formula; space group; case; method; remark; result
rhombohedral In2SbSe; R-3m; -; GGA-PBEsol; -; average volume per atom 25.9 Å³ per atom
hexagonal ScTiZr6; P-6m2; -; GGA-PBEsol; -; E_f 0.00 eV per atom
orthorhombic C4H12Si; Pnma; -; r2SCAN+D3(BJ); -; average volume per atom 9.2 Å³ per atom
Hf2NbSi2Ge; Cmmm; on the lattice of Hf2VSi2Ge; LDA; doubtful; DOS within ~0.2 eV of EF 0.471 states/eV per atom